DFT results

| Crystal | Space group | System | Functional | Result |
|---|---|---|---|---|
| Ge3Si | P3m1 | - | GFN1-xTB (tight binding) | cell volume per atom 23.7 Å³ per atom |
| AsTe | F-43m, cubic | - | DFT-PBEsol | density of states within about 0.2 eV of the Fermi energy 0.695 states/eV per atom; ⟨v<sub>F</sub>⟩ 7.047 10⁵ m/s; relative energy (rocksalt phase = 0) 401.5 meV/atom |
| K<sub>2</sub>NiAlF<sub>7</sub> | Imma, orthorhombic | - | PBE+U | largest local magnetic moment (spin contribution) 1.850 μ_B |
| WCrGe2Si2 | Amm2 | +2% biaxial strain in the (100) plane | DFT (r2SCAN) | density of states within about 0.2 eV of the Fermi energy 0.102 states/eV per atom; E<sub>strain</sub> 15.29 meV/atom; half-trace of the in-plane stress tensor (compression negative) 8.616 GPa |